Calculated properties

| compound | symmetry | system | method | remark | result |
|---|---|---|---|---|---|
| TiAl | P4/mmm | freestanding 0.63-nm-diameter nanowire oriented along the [001] direction, indices of the four-atom cell, 8 atoms per repeat, as Al4Ti4 | r²SCAN | this method missed its lab check on elements' work functions; magnetic here, unlike the bulk, perhaps spuriously | workfunction ϕ 3.57 eV |
| bare W(110) | - | inhibitor layer of phenol (bound by phenol → C6H5O* + ½ H2), 1.48 nm² cell, 0.7 molecules per nm² | r2SCAN+rVV10 | - | electronic work function (eWF) 4.46 eV |
| clean Al(100) surface after uptake of 18.9 F atoms/nm² | - | in-plane supercell area: 1.27 nm2 | RPBE//r2SCAN+rVV10 | a rebuilt layer, which a real surface needn't reach; r2SCAN+rVV10 missed its lab check on level shifts | vacuum level relative to the Fermi level 4.61 eV; modification-induced work function change, ΔΦ 0.37 eV |
| Cr adatom on free-standing graphene with a F-passivated six-atom pore (one ring missing), one F on each of the 6 rim atoms | - | adsorption geometry, 72-atom sheet under periodic boundary conditions | r2SCAN+rVV10 | - | E_vac − EF on the atom's side 3.62 eV |
| clean Ir(111) surface after uptake of 7.9 H atoms/nm² | - | in-plane supercell area: 0.76 nm2 | rev-vdW-DF2//r2SCAN+rVV10 | r2SCAN+rVV10 missed its lab check on level shifts | vacuum level relative to the Fermi level 5.58 eV; modification-induced work function change, ΔΦ -0.18 eV |
| CO/NbSi2(10-12) adlayer system with Si termination | - | periodic surface cell of 1.53 square nanometres | rev-vdW-DF2 | - | Φ at 9.8 adsorbates per nm² 5.49 eV; mean Bader partial charge summed over each adsorbate, at 9.8 adsorbates per square nanometer -0.86 e; Φ at 11.7 adsorbates per nm² 5.61 eV; mean Bader partial charge summed over each adsorbate, at 11.7 adsorbates per square nanometer -0.54 e |
| ruthenium (10-15) surface with adsorbed NO | - | periodic surface cell of 1.35 square nanometres | rev-vdW-DF2 | - | Φ at 11.8 adsorbates per nm² 6.41 eV; mean Bader partial charge summed over each adsorbate, at 11.8 adsorbates per square nanometer -0.40 e; Φ at 13.3 adsorbates per nm² 6.28 eV; mean Bader partial charge summed over each adsorbate, at 13.3 adsorbates per square nanometer -0.39 e; Φ at 14.8 adsorbates per nm² 6.23 eV; mean Bader partial charge summed over each adsorbate, at 14.8 adsorbates per square nanometer -0.39 e |
| H adlayer on the mixed Co/Si-terminated CoSi(100) surface | - | periodic surface cell of 1.17 square nanometres | rev-vdW-DF2 | - | Φ at 12.8 adsorbates per nm² 4.77 eV; mean Bader partial charge summed over each adsorbate, at 12.8 adsorbates per square nanometer -0.35 e; Φ at 15.4 adsorbates per nm² 4.63 eV; mean Bader partial charge summed over each adsorbate, at 15.4 adsorbates per square nanometer -0.37 e; Φ at 17.9 adsorbates per nm² 4.51 eV; mean Bader partial charge summed over each adsorbate, at 17.9 adsorbates per square nanometer -0.38 e |
| an adlayer of iPr-dad on Ni(111) | - | 1.32 nm² cell, iPr-dad: 1,4-diisopropyl-1,4-diazabutadiene | rev-vdW-DF2 | - | Φ at 0.8 adsorbates per nm² 4.22 eV; mean Bader partial charge summed over each adsorbate, at 0.8 adsorbates per square nanometer -0.63 e; Φ at 1.5 adsorbates per nm² 3.73 eV; mean Bader partial charge summed over each adsorbate, at 1.5 adsorbates per square nanometer -0.72 e; Φ at 2.3 adsorbates per nm² 3.28 eV; mean Bader partial charge summed over each adsorbate, at 2.3 adsorbates per square nanometer -0.76 e |
| CO(ads) on tetragonal MoSi2(112), Si termination | - | periodic surface cell of 1.24 square nanometres | rev-vdW-DF2 | the surface itself rearranges; lies above a mixture of thinner and denser layers in rev-vdW-DF2 | Φ at 3.2 adsorbates per nm² 4.84 eV; mean Bader partial charge summed over each adsorbate, at 3.2 adsorbates per square nanometer -0.89 e; Φ at 4.8 adsorbates per nm² 5.23 eV; mean Bader partial charge summed over each adsorbate, at 4.8 adsorbates per square nanometer -0.75 e |
| single Co atom on freestanding 1T-TiS2 monolayer with one S vacancy in the top S layer | - | as adsorbed, incident from above, supercell with 47 atoms in the sheet | r2SCAN+rVV10 | - | E_vac − EF on the atom's side 5.60 eV |
| Ta | Im-3m | free-standing 0.79 nm diameter [100] nanowire, 9 atoms per repeat | RPBE on rescaled r2SCAN geometries | this method missed its lab check on elements' work functions | workfunction ϕ 3.82 eV |